Ag<sub>2</sub>CoGeSe<sub>4</sub> (No. 31) by HSE (remark: not the ground state) -> volume 25 Å³/atom
MnNi<sub>7</sub> (No. 229) by PET-OMat-S (machine-learned potential) -> volume 11 Å³/atom
Zr<sub>2</sub>WGe<sub>2</sub> (No. 127) by r²SCAN -> volume 18 Å³/atom
NaAs<sub>3</sub>O<sub>4</sub>I<sub>2</sub> (No. 38), external pressure of 4 GPa by HSE -> volume 16 Å³/atom
RuCoNi<sub>2</sub>Al<sub>6</sub> (No. 156) by HSE12 -> volume 14 Å³/atom
CuCd<sub>2</sub>AlTe<sub>4</sub> (No. 121) by GGA-PBEsol -> volume 30 Å³/atom
FrKAlAgCl<sub>6</sub> (No. 216) by GGA-PBEsol -> volume 25 Å³/atom
MgCd<sub>2</sub>Te<sub>3</sub> (No. 156) by PBEsol+D3 -> volume 33 Å³/atom
ordered MgS<sub>0.5</sub>Se<sub>0.25</sub>Te<sub>0.25</sub> (No. 156) by LDA -> volume 25 Å³/atom
VNi<sub>7</sub> (No. 225), biaxially strained by +2% in the (001) plane by MEAM (force field) -> volume 12 Å³/atom
ordered Zn<sub>0.75</sub>Hg<sub>0.25</sub>S<sub>0.75</sub>Te<sub>0.125</sub>Se<sub>0.125</sub> (No. 44), biaxially strained by +0.8% in the (001) plane by GGA-PBEsol -> volume 22 Å³/atom
CaYAu<sub>2</sub>Ga<sub>4</sub> (No. 38) by GGA-PBEsol -> volume 19 Å³/atom